Calculated properties

compound  space group  functional  bulk elastic modulus [GPa]
InGa4AlN6  Cm  PET-OMat-S (machine-learned potential)  160